| Crystal | System | Method | Remark | log10 k_∞ at 100 °C (upper limit, k_∞ in cm³ molecule⁻¹ s⁻¹) | log10 k_∞ at 200 °C (upper limit, k_∞ in cm³ molecule⁻¹ s⁻¹) | log10 k_∞ at 300 °C (upper limit, k_∞ in cm³ molecule⁻¹ s⁻¹) | log10 k_∞ at 400 °C (upper limit, k_∞ in cm³ molecule⁻¹ s⁻¹) |
|---|---|---|---|---|---|---|---|
| reaction of Ti(CH3CH(CH3)O)4 with Al(CH3)3 in the gas phase to give Ti(CH3CH(CH3)O)3(CH3) and Al(CH3CH(CH3)O)(CH3)2 | - | collision-limit rate theory on ωB97M-V//ωB97X-D3(BJ) | not checked against measurements; no saddle was found, and the real rate may be far lower; the pair may be trapped as a complex | -9.8 | -9.7 | -9.6 | -9.5 |
| the gas-phase protolysis Al(CH3)2Cl + CH3SH → Al(CH3S)(CH3)2 + HCl | - | collision-limit rate theory on ωB97M-V//ωB97X-D3(BJ) | this method missed its lab check on rates; no saddle was found, and the real rate may be far lower | -19.1 | -17.2 | -16.0 | -15.2 |
| homogeneous gas-phase protolytic reaction between ScCl3 and CH3SH producing Sc(CH3S)Cl2 and HCl | - | collision-limit rate theory on ωB97M-V//ωB97X-D3(BJ) | this method missed its lab check on rates; no saddle was found, and the real rate may be far lower | -20.1 | -17.9 | -16.5 | -15.5 |
| homogeneous gas-phase protolytic reaction between Sc(NH2)Br2 and NH3 producing Sc(NH2)2Br and HBr | - | collision-limit rate theory on PW6B95-D3(BJ)//ωB97X-D3(BJ) | the same calculation in ωB97M-V missed its lab check on rates; no saddle was found, and the real rate may be far lower; the pair may be trapped as a complex | -24.8 | -21.4 | -19.2 | -17.6 |
| homogeneous gas-phase protolytic reaction between Hf(NH2)3Cl and NH3 producing Hf(NH2)4 and HCl | - | collision-limit rate theory on ωB97M-V//ωB97X-D3(BJ) | this method missed its lab check on rates; no saddle was found, and the real rate may be far lower | -24.3 | -21.1 | -18.9 | -17.3 |
| the gas-phase ligand exchange TaH3Cl2 + BH3 → TaH4Cl + BH2Cl | - | collision-limit rate theory on ωB97M-V//ωB97X-D3(BJ) | not checked against measurements; no saddle was found, and the real rate may be far lower; the pair may be trapped as a complex | -23.0 | -19.8 | -17.8 | -16.3 |
| homogeneous gas-phase protolytic reaction between Nb(OH)3F2 and H2O producing Nb(OH)4F and HF | - | collision-limit rate theory on ωB97M-V//ωB97X-D3(BJ) | this method missed its lab check on rates; no saddle was found, and the real rate may be far lower | -15.3 | -14.1 | -13.3 | -12.7 |
| the gas-phase ligand exchange AlH(C2H5)(CH3) + Zn(C2H5)2 → AlH(C2H5)2 + Zn(C2H5)(CH3) | - | collision-limit rate theory on CCSD(T)//ωB97X-D3(BJ) | not checked against measurements; no saddle was found, and the real rate may be far lower | -10.0 | -9.9 | -9.9 | -9.8 |
| gas-phase ligand-exchange reaction ZrHCl3 + BH3 → ZrH2Cl2 + BH2Cl | - | collision-limit rate theory on PBE0-D3(BJ)//ωB97X-D3(BJ) | not checked against measurements; no saddle was found, and the real rate may be far lower; the pair may be trapped as a complex | -23.9 | -20.5 | -18.3 | -16.8 |
| homogeneous gas-phase protolytic reaction between NiCl2 and CH3SH producing Ni(CH3S)Cl and HCl | - | collision-limit rate theory on r2SCAN-D4//ωB97X-D3(BJ) | the same calculation in ωB97M-V missed its lab check on rates; no saddle was found, and the real rate may be far lower | -12.7 | -11.9 | -11.4 | -11.0 |
| the gas-phase ligand exchange TaH2Cl3 + AlH3 → TaH3Cl2 + AlH2Cl | - | collision-limit rate theory on ωB97M-V//ωB97X-D3(BJ) | not checked against measurements; no saddle was found, and the real rate may be far lower; the pair may be trapped as a complex | -9.4 | -9.3 | -9.3 | -9.2 |
| gas-phase ligand-exchange reaction AlH2(CH3) + BH3 → AlH3 + BH2CH3 | - | collision-limit rate theory on PBE0-D3(BJ)//ωB97X-D3(BJ) | not checked against measurements; no saddle was found, and the real rate may be far lower; the pair may be trapped as a complex | -9.2 | -9.1 | -9.1 | -9.1 |
| the gas-phase abstraction ScCp2Cl + GeH3 → ScCp2 + GeH3Cl | - | collision-limit rate theory on PBE0-D3(BJ)//ωB97X-D3(BJ) | not checked against measurements; no saddle was found, and the real rate may be far lower | -19.6 | -17.5 | -16.1 | -15.1 |
| homogeneous gas-phase protolytic reaction between Ta(OH)3F2 and H2O producing Ta(OH)4F and HF | - | collision-limit rate theory on r2SCAN-D4//ωB97X-D3(BJ) | the same calculation in ωB97M-V missed its lab check on rates; no saddle was found, and the real rate may be far lower | -15.9 | -14.6 | -13.8 | -13.1 |
| gas-phase protolysis Ir(acac)(cod) + HN(CH3)2 → Ir(N(CH3)2)(cod) + Hacac | Hacac: acetylacetone (enol), acac: acetylacetonate, cod: 1,5-cyclooctadiene | collision-limit rate theory on PBE0-D3(BJ)//ωB97X-D3(BJ) | the same calculation in ωB97M-V missed its lab check on rates; no saddle was found, and the real rate may be far lower | -29.5 | -25.0 | -22.0 | -19.9 |
| gas-phase ligand exchange Cu(acac)2 + AlI3 → Cu(acac)I + Al(acac)I2 | acac: acetylacetonate | collision theory for hard spheres 5 Å across | not checked against measurements; no saddle was found, and the real rate may be far lower | -9.8 | -9.7 | -9.7 | -9.6 |